* Ga2Al3BAs6 (Cm), zinc substituting for aluminum (Zn_Al) (site 3 of 3), 1-in-18 replacement: optPBE-vdW (remark: doubtful: it includes the strain energy of another functional's geometry) ΔE_sub 1.01 eV
* W2Ir3Zn (P4/mmm): r2SCAN+SOC (remark: doubtful) density of electronic states g(E) within roughly 0.4 eV on either side of the Fermi level 0.468 states/eV per atom
* ordered Sn0.25Ge0.75 (R-3m), aluminum substituting for tin (Al_Sn), 1-in-8 replacement: BEEF-vdW density of electronic states g(E) within roughly 0.4 eV on either side of the Fermi level 0.132 states/eV per atom
* chalcopyrite copper gallium diselenide (I-42d), neutral gallium interstitial (Ga_i), 32-atom supercell, referenced to the pure elements: PET-OMAD-S (machine-learned potential) ΔEf 2.23 eV
* NbPdGa (I4mm): PBEsol wavenumber of the lowest-lying optical phonon at the Brillouin zone centre (negative if imaginary) 139.1 cm-1
* Mg6YAg4 (P-6m2), gold substituting for magnesium (Au_Mg) (4-fold site), 1-in-18 replacement: SCAN density of electronic states g(E) within roughly 0.4 eV on either side of the Fermi level 0.394 states/eV per atom
* (010) ordered Ga0.2Al0.8P0.2As0.8 surface (Cm), slab thickness = 6.0 Å: HISS electron affinity χ 4.88 eV
* Al8C3N4 (R-3m), S substituting for N (site 2 of 2), 1 in 12: PBEsol density of electronic states g(E) within roughly 0.4 eV on either side of the Fermi level 0.099 states/eV per atom
* Ba8Bi5Se (I-4), neutral vacant barium site (Va_Ba) (9-fold site), 28-atom supercell, referenced to the pure elements: r2SCAN ΔEf 3.55 eV
* (110) XA-type Mn2CoGa surface, slab thickness = 8.0 Å: PBEsol (remark: doubtful) surface formation energy 2.69 J/m2
* BeCd2HgTe4 (Pmm2), neutral vacant tellurium site (Va_Te) (next to 1 Be), calculated in a cell of 32 atoms: r2SCAN max. displacement of host atoms 2.830 angstrom
* MoAl5 (R-3c): PBEsol density of electronic states g(E) within roughly 0.4 eV on either side of the Fermi level 0.258 states/eV per atom
* (100) Ta2Ni3 surface (P4/nmm), slab thickness = 9.4 Å: HSE06 WF 4.22 eV
* ZrMoSeTe3 (P3m1), neutral Mo vacancy, 24-atom cell: LDA density of electronic states g(E) within roughly 0.4 eV on either side of the Fermi level 0.665 states/eV per atom
* gamma-TiAl (P4/mmm), Cu substituting for Al, 1 in 16: PBEsol ΔE_sub 0.68 eV
* ordered CdS0.4Se0.6 (I-4m2): r2SCAN cell parameter a 4.269 angstrom, lattice constant c 30.07 angstrom
* Rh3In (I4/mmm), zinc substituting for indium (Zn_In), 1-in-8 replacement: PBEsol density of electronic states g(E) within roughly 0.4 eV on either side of the Fermi level 1.009 states/eV per atom
* (100) BaIrPtGa2 surface (P4/nmm), slab thickness = 10.9 Å: PBEsol surface formation energy 1.11 J/m2
* RuIr3 (I4/mmm), Fe substituting for Ir (site 2 of 2), 1 in 24: r2SCAN density of electronic states g(E) within roughly 0.4 eV on either side of the Fermi level 0.850 states/eV per atom, spin polarization near the Fermi level -1.01 %, max. atomic spin moment ms 3.166 μ_B
* Ti2Co6B (Fm-3m), Ru substituting for Co, 1 in 24: r2SCAN (remark: doubtful) cell parameter a 7.324 angstrom, average distance from the impurity site to its closest neighbour 2.007 angstrom, volume change per atom 1.366 %
* V3N2 (R-3c), neutral vacant nitrogen site (Va_N), vanadium-rich, 40 atoms/cell: HSE06 (remark: doubtful: it includes the strain energy of another functional's geometry) ΔEf -0.36 eV
* TiMoNi4Si9 (Cm), neutral nickel interstitial (Ni_i), calculated in a cell of 45 atoms: HISS density of electronic states g(E) within roughly 0.4 eV on either side of the Fermi level 0.256 states/eV per atom
* Au4Cu3Zn (C2/m): BEEF-vdW density of electronic states g(E) within roughly 0.4 eV on either side of the Fermi level 0.294 states/eV per atom
* VRuGa (I4mm): PBEsol elastic stiffness c13 178.9 GPa, elastic stiffness c33 259.3 GPa, elastic stiffness c44 115.1 GPa, ν (Hill average) 0.303, longitudinal wave speed cL in a polycrystal 6.106 km/s, polycrystalline shear wave velocity 3.247 km/s
* MgCu4In (F-43m), gold substituting for copper (Au_Cu), 1-in-16 replacement: TM (remark: doubtful: it includes the strain energy of another functional's geometry) ΔE_sub -0.21 eV
* Ti5Mo3C2N2 (C2), neutral vacant titanium site (Va_Ti) (site 1 of 4), calculated in a cell of 36 atoms: r2SCAN mean radial shift ⟨Δr⟩ of the defect's first neighbours (negative if inward) -0.035 angstrom, max. displacement of host atoms 0.147 angstrom
* BaAl2Ti2O8 (P-3), Ge substituting for Al, 1 in 4: PBEsol+DMFT highest long-lived on-site d-electron moment in the paramagnetic (PM) phase 0.955 μ_B, maximum instantaneous local moment of a d shell 1.365 μ_B
* Hf2Pt2InSb (I-42d): HSEsol theoretical band gap 1.18 eV
* AgIBr2 (C2/m): r2SCAN+D4 theoretical Eg^dir 0.712 eV
* ZrReSe4 (P-1), neutral Se interstitial, 36-atom cell, from the pure elements: r2SCAN (remark: doubtful: it includes the strain energy of another functional's geometry) ΔEf 1.84 eV
* Ca2H3F (Pmc21): SCAN me* 1.53 mₑ
* Ti3Ir2Ge3 (P-62m), silicon substituting for germanium (Si_Ge), 1-in-9 replacement: LDA (remark: doubtful: it includes the strain energy of another functional's geometry) ΔE_sub -0.24 eV